Computed values

1. Na8ZnMn2O3F8 [Cm, monoclinic]: r2SCAN+U formation energy from the elements -2.6 eV per atom
2. Cu2RuO6 [Pbcn, orthorhombic]: r2SCAN formation energy from the elements -0.7 eV per atom
3. LaSi2N3 [P21/c, monoclinic], nonmagnetic calculation: r2SCAN formation energy from the elements -1.4 eV per atom
4. RuSi3 [P1, triclinic]: r2SCAN formation energy from the elements -0.3 eV per atom
5. MgTiO2 [P63/mmc]: r2SCAN+U formation energy from the elements -2.8 eV per atom
6. BaBiS2F [P4/nmm]: r2SCAN+rVV10 formation energy from the elements -2.0 eV per atom
7. Zn3Al2SiO8 [C2/m, monoclinic]: r2SCAN formation energy from the elements -2.5 eV per atom
8. CaMgCoSnS4 [Cmc21, orthorhombic]: r2SCAN formation energy from the elements -1.1 eV per atom
9. Be4Mn2B2O11 [Cc, monoclinic]: HSE06 formation energy from the elements -2.3 eV per atom
10. In3NbS6 [P3m1, trigonal]: r2SCAN+rVV10 formation energy from the elements -0.9 eV per atom
11. TiNbC2 [R-3m, rhombohedral]: r2SCAN formation energy from the elements -0.8 eV per atom
12. LaHfTaO6 [P21/c, monoclinic]: r2SCAN+rVV10 formation energy from the elements -3.7 eV per atom